Calculated properties

## hafnium nitride (HfN) in Fm-3m, at the lattice parameters of TiN
r2SCAN results
density of states within about 0.2 eV of the Fermi level: 0.240 states/eV per atom
mean Fermi velocity: 12.98 10⁵ m/s

## tantalum sulfide (TaS2), freestanding sheet
r2SCAN results
density of states within about 0.2 eV of the Fermi level: 0.504 states/eV per atom

## Hf4ZrCN4 in R3m
r2SCAN results
density of states within about 0.2 eV of the Fermi level: 0.279 states/eV per atom

## GaBAsSb in R3m, at 1 GPa
PBE results
density of states within about 0.2 eV of the Fermi level: 0.366 states/eV per atom
mean Fermi velocity: 8.766 10⁵ m/s

## infinite-layer SrCuO2
LDA results
remark: doubtful
density of states within about 0.2 eV of the Fermi level: 0.174 states/eV per atom

## BiTaS2Se2 in Cm, [010] axis strained uniaxially by -1.5%
PBE+D3(BJ) results
density of states within about 0.2 eV of the Fermi level: 0.285 states/eV per atom
energy relative to the unstrained cell: 1.557 meV/atom
uniaxial stress, positive in tension: -1.191 GPa

## gallium antimonide (GaSb) in P4/nmm
LDA results
remark: doubtful
density of states within about 0.2 eV of the Fermi level: 0.493 states/eV per atom
mean Fermi velocity: 8.568 10⁵ m/s

## GeNb3C3Sn in Pmm2, at the lattice parameters of GePb3C3Sn
rSCAN results
density of states within about 0.2 eV of the Fermi level: 0.461 states/eV per atom

## Ag-Ga-Sn compound Ag6GaSn in Pmm2, ε_biax = +3% in the (001) plane, all other strains zero
LDA results
density of states within about 0.2 eV of the Fermi level: 0.279 states/eV per atom

## hafnium zirconium niobium nitride (Hf2Zr2NbN5) in I4/mmm, at 10 GPa
PBEsol results
density of states within about 0.2 eV of the Fermi level: 0.294 states/eV per atom

## Ni4N in Pm-3m
PBEsol results
density of states within about 0.2 eV of the Fermi level: 1.531 states/eV per atom
spin polarisation near the Fermi level: -46.92 %
largest spin moment on one atom: 0.660 μB

## MgAg2In in Fm-3m, -4.5% uniaxial strain along [111], other dimensions held
PBE results
remark: doubtful: the k-mesh, or the interpolation on it, may be too coarse
density of states within about 0.2 eV of the Fermi level: 0.209 states/eV per atom
mean Fermi velocity: 13.70 10⁵ m/s